Calculated properties

compound & method & remark & result \\
\hline
GaN/a-Sn$_{0.6}$Ta$_{0.4}$O$_{2.2}$ interface & r²SCAN & a learned potential made the glass & density ρ of the insulating film 6.333 g/cm^3; optical dielectric constant of the insulator 3.767 \\
bcc Mo (110) with an orthorhombic YAlO$_3$ (001) overlayer & r2SCAN+rVV10 & this method missed its lab check & normal component of the film's electronic dielectric tensor 3.94 \\
Pbcn V2C(010) on P63mc AlN(10-10) & r2SCAN+rVV10 & - & minimum atom–atom distance between film and substrate 1.94 Å; interface dipole Δ 0.46 eV \\
rhombohedral LaAlO$_3$ (10$\bar{1}$4) on top of α-SrTa$_2$O$_6$ (100) & r2SCAN+rVV10 with HSE06 band edges & - & valence band step from SrTa$_2$O$_6$ to LaAlO$_3$ 0.55 eV; conduction band step from SrTa$_2$O$_6$ to LaAlO$_3$ 0.99 eV \\
Sr3W on amorphous HfO2 & r²SCAN & a learned potential made the glass; this method failed a lab check: effective work function on HfO₂ & eWF 3.285 eV \\
a-Al$_2$O$_3$–largely disordered Ba$_3$Mo interface, with 7 interfacial O atoms per nm² & r²SCAN & a learned potential made the glass & work function Φ of the detached electrode 2.493 eV \\
1L TiS$_3$ on a Hf (0001) electrode & r2SCAN+rVV10 & the sheet didn't stay whole & work of adhesion W$_{adh}$ for rigid separation 7.017 J/m^2; vertical separation d$_z$ at the interface 1.754 Å; WF of the contact 4.604 eV; shift of the vacuum level caused by the 2D overlayer 0.218 eV \\
Ir(111) on Sn-ended SrSnO3(010) (orthorhombic perovskite structure) & r2SCAN+rVV10 & this method failed a lab check: a work of adhesion's change between two substrates & work of separation (WoS) 2.13 J/m^2; W$_{adh}$ (upper limit 2 × metal surface energy) 2.13 J/m^2; contact angle (CA) 106 ° \\
orthorhombic GeSe (100) on top of trigonal HfS$_2$ (0001) & r2SCAN+rVV10 with HSE06 band edges & - & valence band step from HfS$_2$ to GeSe 1.28 eV; conduction band step from HfS$_2$ to GeSe 0.76 eV \\
P6/mmm NbAu2(10-10) on C2221 Y3TaO7(110) & r2SCAN+rVV10 & this method failed a lab check: work of separation & work of interfacial separation 2.57 J/m^2 \\
amorphous PrYO3 on 4H-SiC & r²SCAN & a learned potential made the glass & density ρ of the insulating film 5.571 g/cm^3; optical dielectric constant of the insulator 3.920 \\
CaZrO$_3$/SrTiO$_3$ heterostructure, (001) orientation, at the in-plane lattice constant of SrTiO$_3$ & a dielectric-dependent hybrid+SOC & - & valence band step from SrTiO$_3$ to CaZrO$_3$ -0.719 eV; calculated band gap of CaZrO$_3$ 6.229 eV; calculated band gap of SrTiO$_3$ 3.447 eV \\